Computed values

According to r2SCAN+SOC, ZrIr2Zn (space group P4/mmm) (+0.75% biaxial strain in the (110) plane) has a density of states within about 0.2 eV of the Fermi level of 0.220 states/eV per atom, a mean Fermi velocity of 5.472 10⁵ m/s, an energy relative to the unstrained cell of 2.147 meV/atom and a mean in-plane stress, positive in tension of 3.009 GPa. At the DFT-PBEsol level, RhPt₅ (space group C2/m, No. 12) shows a density of states within about 0.2 eV of the Fermi level of 1.819 states/eV per atom, a shear modulus (Hill average) of 85.65 GPa, a Young's modulus (Hill average) of 233.9 GPa, a Poisson's ratio (Hill average) of 0.365, a longitudinal speed of sound in a polycrystal of 4.473 km/s and a transverse speed of sound in a polycrystal of 2.060 km/s.